Computed values

According to r2SCAN+D4, the neutral V$_{\mathrm{As}}$ defect (next to 1 Ga and 3 In) in InGa$_3$N$_2$As$_2$ [P3m1] (32 atoms per supercell) (remark: doubtful) has a net spin magnetic moment per cell of 0.111 μB and a max. atomic spin moment m$_s$ of 0.016 μB. According to OFR2, the La$_{\mathrm{Sr}}$ defect (14-fold site) in Sr$_5$Al$_6$ [P$\bar{6}$m2] (1 of 20 replaced) (remark: doubtful: it includes the strain energy of another functional's geometry) has a substitution energy of -0.59 eV.